Simulation summary

PBEsol on HSE06 bands+SOC gives GeSiC2 (P-4m2) (at 5 GPa) an electron mobility at 300 K (along c) of 2325 cm²/(V s).
PBEsol on HSE06 bands+SOC gives Sr2PdH4 (I4/mmm, no. 139) (remark: doubtful) an electron mobility at 300 K (along c) of 1.099 cm²/(V s).
PBEsol on HSE06 bands+SOC predicts that h-BN (P63/mmc, no. 194) (under 2 GPa) (remark: doubtful) has an electron mobility at 300 K (along c) of 5.392 cm²/(V s). Measurements on BN (hexagonal, P63/mmc) at ambient pressure find an electron mobility of 50 cm²/(V s).
PBEsol on HSE06 bands+SOC predicts that Ge2Si (I41/amd, no. 141) has an electron mobility at 300 K (along c) of 346.4 cm²/(V s), a hole mobility at 300 K (mean over directions) of 1771 cm²/(V s), a hole mobility at 300 K (in the basal plane) of 1775 cm²/(V s), a hole mobility at 300 K (along c) of 1765 cm²/(V s), a hole mobility at 300 K (in the strained plane, on average) of 1770 cm²/(V s) and a hole mobility at 300 K (normal to the strained plane) of 1775 cm²/(V s).